DFT results

thermal atomic layer deposition of Ru on Ru(0001) from Ru(tmm)(CO)3 and N2H4, with the metal precursor dosed first, doses: 10 Pa for 2 s then 100 Pa for 10 s, with 5 s purges, tmm: trimethylenemethane; a mean-field microkinetic model on r2SCAN+rVV10//rev-vdW-DF2 (worse than guessing on published processes) (remark: this model missed its lab check; the model has no sink for the precursor's carbon, so any that stays limits growth; self-limited growth); net growth per cycle (GPC) of Ru at 400 °C 4.1 atoms/nm²